First-principles data

* Ba3CoH5 [I4/mcm]: DFT (r2SCAN) magnetic moment 0.00 μB per atom
* Cr2SiO6 [P4_2/mnm, #136]: DFT (PBE) magnetic moment 0.00 μB per atom
* yttrium(III) nitride [Cmcm, #63]: DFT (PBE) magnetic moment 0.00 μB per atom
* Be2Ti5B4 [P-4m2, #115]: DFT (r2SCAN) (remark: the magnetic order is undecided) magnetic moment 0.02 μB per atom
* CrCaCl6 [R3, #146]: r2SCAN+rVV10 magnetic moment 0.25 μB per atom
* SmNi4Cd [F-43m]: DFT (PBEsol) (remark: 4f moments left out) magnetic moment 0.00 μB per atom
* dicopper sulfide [Fm-3m, #225]: DFT (r2SCAN) magnetic moment 0.00 μB per atom
* Cr2O7As [P1, #1]: r2SCAN+U magnetic moment 0.00 μB per atom
* Ru2LaAsP [P4/nmm, #129]: DFT (r2SCAN) magnetic moment 0.00 μB per atom
* GaAgI4 [P2_1/c, #14]: r2SCAN+rVV10 magnetic moment 0.00 μB per atom
* AgMn2LiAs2 [P4_222, #93]: hybrid DFT (HSE06) magnetic moment 0.00 μB per atom
* sodium azide [R-3m, #166]: DFT (PBE) magnetic moment 0.00 μB per atom
* Na2NiO2 [C2/m]: r2SCAN+rVV10 magnetic moment 0.00 μB per atom
* CuNi4La [P6/mmm, #191]: DFT (r2SCAN) (remark: the magnetic order is undecided) magnetic moment 0.17 μB per atom
* Co3Fe6Ti [Pmmm, #47]: DFT (PBE) magnetic moment 1.87 μB per atom
* divanadium pentoxide [Pmmn, #59]: DFT (PBE) magnetic moment 0.00 μB per atom
* ZnTl2Br4 [Pnma, #62]: r2SCAN+rVV10 magnetic moment 0.00 μB per atom
* Cr2CuTeSe2Cl [P4_1, #76]: DFT (r2SCAN) magnetic moment 0.86 μB per atom
* Rb3MnO4 [P21/m]: r2SCAN+U (remark: the magnetic order is undecided) magnetic moment 0.25 μB per atom
* SnCo4MnHf2 [Fd-3m, #227]: DFT (r2SCAN) magnetic moment 0.88 μB per atom
* InMg2NaSe4 [R-3m, #166]: r2SCAN+rVV10 magnetic moment 0.00 μB per atom
* titanium monohydride [I-4m2, #119]: DFT (PBEsol) magnetic moment 0.00 μB per atom
* Bi2SrTe4 [R-3m, #166]: DFT (PBE) magnetic moment 0.00 μB per atom
* HgLuLiTe3 [R3m, #160]: r2SCAN+rVV10 magnetic moment 0.00 μB per atom
* rubidium calcium trichloride [R-3c, #167]: r2SCAN+rVV10 magnetic moment 0.00 μB per atom
* Li2TiO3 [C2/m]: hybrid DFT (HSE06) magnetic moment 0.00 μB per atom
* Zn14Co3Ca2 [R-3m, #166]: DFT (r2SCAN) magnetic moment 0.22 μB per atom
* Ni3Sn-type La3Al [P63/mmc]: DFT (r2SCAN) magnetic moment 0.00 μB per atom
* WPbSrO5 [C2/m, #12]: DFT (r2SCAN) magnetic moment 0.00 μB per atom
* MnLi2F4 [P1, #1]: DFT (r2SCAN) (remark: the magnetic order is undecided) magnetic moment 0.36 μB per atom
* Hf3Tl2O7 [P2_1/m, #11]: hybrid DFT (HSE06) magnetic moment 0.00 μB per atom
* RhBiS [P2_13, #198]: DFT (PBE) magnetic moment 0.00 μB per atom